DFT results

Bi2Si3O9 (P6_3/m, No. 176), silver atom occupying a bismuth lattice site, 1 of 4 replaced by DSH => calculated maximum gap around the Fermi energy 3.473 eV, calculated HOMO-LUMO gap 2.933 eV, total spin moment ms of the cell 2 μ_B, maximum local spin moment 0.605 μ_B
Sc3BiSbTe (C2) by DFT-r2SCAN => D_calc 6.287 g/cm^3, avg. NN distance rNN 2.938 Å, unit-cell edge length a 7.268 Å, lattice parameter b 12.60 Å, c 7.261 Å, β angle of the conventional unit cell 109.5 °
Sr5Mg4Zn (101) (P4/mmm, No. 123), t_film = 11.9 Å by DFT-PBEsol => avg. NN distance rNN 3.370 Å, slab thickness between the outermost nuclei 11.53 Å, shortest interatomic contact 3.122 Å
La2Ti2O7 (lanthanum dititanate) (C2/m, No. 12), (110) surface plane, t_film = 5.8 Å by DFT-r2SCAN => valence band maximum below the vacuum level 6.3 eV